[crystal optics for second-harmonic generation (r²SCAN+rVV10's bands, shifted to HSE06's gap)] BiCl₄O₄Y₃ (#25), wavelength: 1064: birefringence value (Δn) at λ = 1064 nm = 0.086, shortest wavelength generated by phase-matched frequency doubling = 375 nm
[crystal optics for second-harmonic generation (r²SCAN's bands, shifted to HSE06's gap)] BH₄I₃Sr₂ (#6), wavelength: 1064: birefringence value (Δn) at λ = 1064 nm = 0.042, shortest wavelength generated by phase-matched frequency doubling = 498 nm
[crystal optics for second-harmonic generation (r²SCAN's bands, shifted to HSE06's gap)] O₆Pb₂TiZr (#107), wavelength: 1064: birefringence value (Δn) at λ = 1064 nm = 0.048, shortest wavelength generated by phase-matched frequency doubling = 717 nm
[crystal optics for second-harmonic generation (r²SCAN+rVV10's bands, shifted to HSE06's gap)] B₂F₂O₃Pb (#157), wavelength: 1064: birefringence value (Δn) at λ = 1064 nm = 0.011